| crystal | symmetry | case | functional | result |
|---|---|---|---|---|
| RuNbSi | P-62m | in the HfRuSi lattice | r2SCAN | mean distance to the nearest neighbour 2.558 Å; mean distance from the Nb site to its 11 nearest neighbours 2.857 Å |
| Au$_{6}$TaSb | P4/mmm | in the TaPd$_{6}$Sb lattice | PBEsol | mean distance to the nearest neighbour 2.762 Å; mean distance from the Au site to its 12 nearest neighbours 2.797 Å |